Simulation summary

When an N vacancy near the interface of amorphous Al2O3 on amorphous Si3N4 (3.1 Å into the amorphous Si3N4 from interface 2, at a site bonded to 3 Si) is calculated with TASK (remark: one site in one model; one charge is only metastable; the glass itself may hold the carrier; not converged with the cell's size; the same calculation in HSE06 missed its lab check), the E(+3/+1) − EV, with EV of amorphous Si3N4 is -0.27 eV. We ran DFT-r2SCAN on interstitial oxygen near the interface of SiO2 on Si3N4 (1.4 Å from interface 2 in a-Si3N4, bonded to 2 Si for q = +2 and to 2 Si for q = -2) (remark: one site in one model; the glass itself may hold the carrier; its depth differs with its charge; the same calculation in HSE06 missed its lab check) and found that its E(0/-2) − EV, with EV of amorphous Si3N4 is 0.65 eV.